First-principles data

With r2SCAN meta-GGA, we obtain for an interstitial F atom at the Σ5 (310)[001] symmetric tilt boundary of fluorite-structured NiSi₂ (1 solute atom per 0.92 nm²) (remark: not checked against measurements; the fracture surfaces are metastable; the cut leaves faces that lie above the crystal's plain ones) a Rice-Wang change in work of separation per solute atom, solute left in its as-cleaved position (negative if embrittling) of -0.81 eV, a W_sep(segregated) − W_sep(clean), as-cleaved solute position of -0.14 J m⁻² and an interstitial free-surface segregation energy relative to bulk NiSi₂, solute left where the cleavage places it (negative when bound) of -3.21 eV.
With r2SCAN meta-GGA, we obtain for Cu on Mo sites at the (211) twin boundary in C11b MoSi₂ (1 solute atom per 0.85 nm²) (remark: not checked against measurements) a Rice-Wang change in cleavage work per impurity atom (negative when embrittling), impurity at its minimum-energy site on either cleaved surface of -1.81 eV, a change in the Griffith work of interfacial separation due to the solute (most stable site on either fracture surface) of -0.34 J m⁻² and a free-surface segregation energy ΔE_seg^FS in MoSi₂, relative to the solute on a substitutional bulk site, for the most stable site on either fracture surface (negative = segregation favored) of -2.86 eV.
Calculations on copper at the coincidence-lattice interface between Mo(110) and bcc Ta(110) (solute coverage 1 atom per 0.63 nm², 9:8 coincidence cell, 19.5° rotation, Ta strained 1.1% and 1.1%) with DFT (PBEsol) (remark: the same calculation in r2SCAN missed its lab check; an idealized interface, with no sites tried inside the Ta; an atom of the conductor has entered the other material) yield a Rice-Wang change in work of separation per solute atom, solute on the Ta fracture surface (negative if embrittling) of -1.38 eV.
Calculations on B at the bcc Mo Σ11 (332)[11̄0] symmetric tilt boundary (1 solute atom per 0.93 nm²) with r2SCAN meta-GGA (remark: only its sign was checked against measurements) yield a Rice-Wang change in cleavage work per impurity atom (negative when embrittling), impurity at its minimum-energy site on either cleaved surface of 0.31 eV and a change in the Griffith work of interfacial separation due to the solute (most stable site on either fracture surface) of 0.05 J m⁻².
Calculations on interfacial B in the Mo(110)/Ti-TiN(111) coincidence interface (Ti-terminated TiN) (solute coverage 1 atom per 0.98 nm², 14:13 coincidence cell, 0.8° rotation, TiN strained 0.2% and -2.7%) with RPBE (remark: the same calculation in r2SCAN missed its lab check; an idealized interface, with no sites tried inside the TiN) yield a Rice-Wang change in work of separation per solute atom, solute on the Mo fracture surface (negative if embrittling) of 0.20 eV.
With RPBE, we obtain for Co dopant at the coincident-lattice interphase boundary between Cu(111) and body-centred cubic Ta(110) (solute coverage 1 atom per 0.78 nm², 14:10 coincidence cell, 10.2° rotation, Ta strained 3.1% and -2.7%) (remark: the same calculation in r2SCAN missed its lab check; an idealized interface, with no sites tried inside the Ta; the conductor would break within itself first) a Rice-Wang change in work of separation per solute atom, solute on the Cu fracture surface (negative if embrittling) of 0.48 eV.
Calculations on O dopant in an interstitial position at the Σ5 [001](310) symmetric tilt grain boundary in RhAl of CsCl type (1 solute atom per 0.84 nm²) with r2SCAN meta-GGA (remark: not checked against measurements) yield a Rice-Wang change in work of separation per solute atom, solute left in its as-cleaved position (negative if embrittling) of -0.44 eV, a W_sep(segregated) − W_sep(clean), as-cleaved solute position of -0.08 J m⁻² and an interstitial free-surface segregation energy relative to bulk RhAl, solute left where the cleavage places it (negative when bound) of -3.44 eV.
With DFT (PBEsol), we obtain for the fcc Cu Σ13 (320)[001] symmetric tilt grain boundary containing Ag (1 solute atom per 0.69 nm²) (remark: only its sign in r2SCAN was checked against measurements) a Rice-Wang change in cleavage work per impurity atom (negative when embrittling), impurity at its minimum-energy site on either cleaved surface of -0.13 eV.
Calculations on the NiAl(110)/Ru(0001) coincidence interface containing interstitial boron (solute coverage 1 atom per 0.93 nm², 8:15 coincidence cell, 30° rotation, Ru strained -0.2% and -2.2%) with RPBE (remark: the same calculation in r2SCAN missed its lab check; an idealized interface, with no sites tried inside the Ru; the conductor would break within itself first) yield a solute-induced change in the work of separation per solute atom in the Rice-Wang model, solute on the NiAl side after fracture (negative = embrittling) of 0.90 eV.
With r2SCAN meta-GGA, we obtain for interstitial H at the coincidence interface of Si-terminated CoSi2(111) with bcc Ta(110) (solute coverage 1 atom per 1.22 nm², 5:8 coincidence cell, 24.7° rotation, Ta strained 0.5% and -1.5%) (remark: this method missed its lab check; an idealized interface, with no sites tried inside the Ta; the conductor would break within itself first) a solute-induced change in the work of separation per solute atom in the Rice-Wang model, solute on the CoSi₂ side after fracture (negative = embrittling) of -0.17 eV and a change in Griffith work of interfacial separation due to the solute, per unit area, solute on the CoSi₂ free surface after cleavage of -0.02 J m⁻².
With r2SCAN meta-GGA, we obtain for hcp Ru (101̄1)[12̄10] symmetric tilt grain boundary containing C (1 solute atom per 0.66 nm²) (remark: only its sign was checked against measurements) a Rice-Wang change in cleavage work per impurity atom (negative when embrittling), impurity at its minimum-energy site on either cleaved surface of -1.84 eV and a change in the Griffith work of interfacial separation due to the solute (most stable site on either fracture surface) of -0.45 J m⁻².
Calculations on Sn solute atom at the [11̄0]-axis Σ11 symmetric tilt CSL boundary on the (113) plane of fcc Rh (1 solute atom per 0.84 nm²) with r2SCAN meta-GGA (remark: only its sign was checked against measurements) yield a Rice-Wang change in work of separation per solute atom, solute left in its as-cleaved position (negative if embrittling) of -1.33 eV and a W_sep(segregated) − W_sep(clean), as-cleaved solute position of -0.25 J m⁻².
Calculations on Sb substituting for Si at the coincidence interface of C54 TiSi2(001) with Ru(0001) (one solute atom per 0.79 nm², matched at 1:3 surface cells, rotated by 29.9°, Ru strained by 2% and 1.4%, with a the shortest axis and c the longest) with RPBE (remark: the same calculation in r2SCAN missed its lab check; an idealized interface, with no sites tried inside the Ru; the conductor would break within itself first) yield a solute-induced change in the work of separation per solute atom in the Rice-Wang model, solute on the TiSi₂ side after fracture (negative = embrittling) of -1.47 eV.
With rev-vdW-DF2, we obtain for C at the coincidence interface between Cu(111) and bilayer graphene (one solute per 0.66 nm² of interface, 12:13 surface-cell match, rotation angle 16.1°, graphene under -1.5% and -1.5% in-plane strain) (remark: the same calculation in r2SCAN missed its lab check; an idealized interface, with no sites tried inside the graphene) a per-solute change in Griffith work of fracture with the solute retained on the graphene surface (Rice-Wang theory, negative if embrittling) of 4.10 eV.
Calculations on interstitial N at the Σ9 (221)[1-10] symmetric tilt grain boundary in CsCl-type NiAl (one solute atom per 0.74 nm²) with r2SCAN meta-GGA (remark: not checked against measurements; may not be fully relaxed; the cut leaves faces that lie above the crystal's plain ones) yield a Rice-Wang change in cleavage work per impurity atom (negative when embrittling), impurity at its minimum-energy site on either cleaved surface of -0.77 eV, a change in the Griffith work of interfacial separation due to the solute (most stable site on either fracture surface) of -0.17 J m⁻² and a ΔE_seg,surf vs interstitial site in bulk NiAl, most stable site on either fracture surface, negative if bound of -2.13 eV.
Calculations on Pd at the Cu(111)‖3C-SiC(111) coincidence interface, SiC being Si-terminated (solute coverage 1 atom per 0.72 nm², 13:9 coincidence cell, 13.9° rotation, SiC strained -1.4% and -1.4%) with r2SCAN meta-GGA (remark: this method missed its lab check; an idealized interface, with no sites tried inside the SiC; the conductor would break within itself first) yield a Rice-Wang change in work of separation per solute atom, solute on the Cu fracture surface (negative if embrittling) of 0.08 eV and a work of separation with solute minus that without, per area (solute on the Cu side of the fracture) of 0.02 J m⁻².
Calculations on Mg_Al at the Σ5 (310)[001] STGB of CsCl-type RuAl (1 solute atom per 0.84 nm²) with DFT (PBEsol) (remark: not checked against measurements) yield a Rice-Wang change in cleavage work per impurity atom (negative when embrittling), impurity at its minimum-energy site on either cleaved surface of -0.36 eV.
Calculations on Ti solute atom at the [11̄0]-axis Σ11 symmetric tilt CSL boundary on the (113) plane of fcc Al (1 solute atom per 0.93 nm²) with r2SCAN meta-GGA (remark: only its sign was checked against measurements; may depend on the cell's size) yield a Rice-Wang change in cleavage work per impurity atom (negative when embrittling), impurity at its minimum-energy site on either cleaved surface of 0.04 eV and a change in the Griffith work of interfacial separation due to the solute (most stable site on either fracture surface) of 0.01 J m⁻².
With r2SCAN meta-GGA, we obtain for F at the Σ5 (210)[001] symmetric tilt grain boundary in fcc Ir (one solute atom per 0.83 nm²) (remark: only its sign was checked against measurements; a lower, rearranged form isn't counted; the fracture surfaces are metastable) a Rice-Wang change in work of separation per solute atom, solute left in its as-cleaved position (negative if embrittling) of -2.49 eV and a W_sep(segregated) − W_sep(clean), as-cleaved solute position of -0.48 J m⁻².
With RPBE, we obtain for Si substituting for Ru at the RuAl(110)/N-terminated TiN(111) coincidence interface (solute coverage 1 atom per 1.64 nm², 13:21 coincidence cell, 11.3° rotation, TiN strained 1.7% and -1.2%) (remark: the same calculation in r2SCAN missed its lab check; an idealized interface, with no sites tried inside the TiN) a solute-induced change in the work of separation per solute atom in the Rice-Wang model, solute on the RuAl side after fracture (negative = embrittling) of -0.12 eV.
With DFT (PBEsol), we obtain for C_Si at the Σ11 (113)[11̄0] symmetric tilt grain boundary in CaF2-type CoSi₂ (1 solute atom per 0.94 nm²) (remark: not checked against measurements; the fracture surfaces are metastable) a Rice-Wang change in cleavage work per impurity atom (negative when embrittling), impurity at its minimum-energy site on either cleaved surface of -0.41 eV.
Calculations on P substituting for Al at the coincidence interface of Al3Sc(111) with two sheets of graphene (one solute atom per 0.87 nm², matched at 3:16 surface cells, rotated by 30°, graphene strained by 1.8% and 1.8%) with r²SCAN+rVV10 (remark: the same calculation in r2SCAN missed its lab check; an idealized interface, with no sites tried inside the graphene) yield a solute-induced change in the work of separation per solute atom in the Rice-Wang model, solute on the Al₃Sc side after fracture (negative = embrittling) of 0.02 eV and a change in Griffith work of interfacial separation due to the solute, per unit area, solute on the Al₃Sc free surface after cleavage of 0.00 J m⁻².
Calculations on Pd at the coincidence interface of Cu(111) with O-terminated α-quartz SiO2(0001) (one solute atom per 0.66 nm², matched at 4:1 surface cells, rotated by 0°, SiO2 strained by 2.8% and 2.8%) with DFT (PBEsol) (remark: the same calculation in r2SCAN missed its lab check; an idealized interface, with no sites tried inside the SiO2; the fracture surfaces are metastable; the conductor would break within itself first; the bare oxygen-rich face may have a lower form) yield a Rice-Wang change in work of separation per solute atom, solute on the Cu fracture surface (negative if embrittling) of -0.25 eV.
Calculations on S substituting for Si at the metastable form of the coincidence interface of Si-terminated NiSi2(111) with O-terminated α-quartz SiO2(0001) (solute coverage 1 atom per 0.88 nm², 7:4 coincidence cell, 19.1° rotation, SiO₂ strained 2.4% and 2.4%) with RPBE (remark: the same calculation in r2SCAN missed its lab check; an idealized interface, with no sites tried inside the SiO2; the partner has distorted; the clean interface may be only metastable; the two sides sheared, so it depends on the coverage; the fracture surfaces are metastable; the conductor would break within itself first; the bare oxygen-rich face may have a lower form) yield a solute-induced change in the work of separation per solute atom in the Rice-Wang model, solute on the NiSi₂ side after fracture (negative = embrittling) of -1.76 eV.
With r2SCAN meta-GGA, we obtain for B on the Si site at the (112)[11̄0] symmetric tilt grain boundary in C11b WSi₂ (1 solute atom per 0.82 nm²) (remark: not checked against measurements) a Rice-Wang change in cleavage work per impurity atom (negative when embrittling), impurity at its minimum-energy site on either cleaved surface of 1.21 eV, a change in the Griffith work of interfacial separation due to the solute (most stable site on either fracture surface) of 0.24 J m⁻² and a free-surface segregation energy ΔE_seg^FS in WSi₂, relative to the solute on a substitutional bulk site, for the most stable site on either fracture surface (negative = segregation favored) of -0.29 eV.
With RPBE, we obtain for In at the coincidence interface of Cu(111) with β-Si3N4(0001) (one solute atom per 0.50 nm², matched at 9:1 surface cells, rotated by 0°, Si3N4 strained by -0.3% and -0.3%) (remark: the same calculation in r2SCAN missed its lab check; an idealized interface, with no sites tried inside the Si3N4; the conductor would break within itself first; the fracture surfaces are metastable; includes a transfer of charge that parted faces wouldn't have) a solute-induced change in the work of separation per solute atom in the Rice-Wang model, solute on the Si₃N₄ side after fracture (negative = embrittling) of -0.37 eV.
Calculations on substitutional Ag on Si sites at the (110) twin boundary of MnP-type NiSi (1 solute atom per 0.68 nm²) with RPBE (remark: not checked against measurements; the fracture surfaces are metastable) yield a Rice-Wang change in cleavage work per impurity atom (negative when embrittling), impurity at its minimum-energy site on either cleaved surface of -0.87 eV.
With DFT (PBEsol), we obtain for S substituting for Ti at the coincidence interface of C54 TiSi2(001) with Si-terminated 3C-SiC(111) (1 solute atom/0.59 nm², supercell matching 3:7 surface cells, rotation θ = 10.7°, ε(SiC) = 1.6%, 1%, with a < b < c) (remark: the same calculation in r2SCAN missed its lab check; an idealized interface, with no sites tried inside the SiC) a solute-induced change in the work of separation per solute atom in the Rice-Wang model, solute on the TiSi₂ side after fracture (negative = embrittling) of -1.46 eV.
With r2SCAN meta-GGA, we obtain for Si at the Rh/β-Si₃N₄ coincidence phase boundary, (111) plane of Rh against (0001) plane of β-Si₃N₄ (solute coverage 1 atom per 1.56 nm², 25:3 coincidence cell, 30° rotation, Si₃N₄ strained 2% and 2%) (remark: this method missed its lab check; an idealized interface, with no sites tried inside the Si3N4; the host has moments that may be an artifact) a Rice-Wang change in work of separation per solute atom, solute on the Rh fracture surface (negative if embrittling) of 0.27 eV and a work of separation with solute minus that without, per area (solute on the Rh side of the fracture) of 0.03 J m⁻².
With RPBE, we obtain for N_i at the (113) twin in C54 TiSi₂ (1 solute atom per 0.72 nm², axes chosen with a < b < c) (remark: not checked against measurements; the fracture surfaces are metastable) a Rice-Wang change in work of separation per solute atom, solute left in its as-cleaved position (negative if embrittling) of 0.48 eV.
With r2SCAN meta-GGA, we obtain for substitution of Si by B at the coincidence interface formed by the Si-terminated (111) surface of CoSi₂ and the (0001) surface of β-Si₃N₄ (solute coverage 1 atom per 0.49 nm², 4:1 coincidence cell, 0° rotation, Si₃N₄ strained -1.2% and -1.2%) (remark: this method missed its lab check; an idealized interface, with no sites tried inside the Si3N4; the fracture surfaces are metastable) a solute-induced change in the work of separation per solute atom in the Rice-Wang model, solute on the CoSi₂ side after fracture (negative = embrittling) of 0.43 eV and a change in Griffith work of interfacial separation due to the solute, per unit area, solute on the CoSi₂ free surface after cleavage of 0.14 J m⁻².
Calculations on C dopant at the coincident-lattice interphase boundary between Ir(111) and body-centred cubic Ta(110) (solute coverage 1 atom per 0.77 nm², 6:5 coincidence cell, 19.5° rotation, Ta strained 0.8% and -1.3%) with DFT (PBEsol) (remark: the same calculation in r2SCAN missed its lab check; an idealized interface, with no sites tried inside the Ta; the conductor would break within itself first) yield a Rice-Wang change in work of separation per solute atom, solute on the Ta fracture surface (negative if embrittling) of -1.09 eV.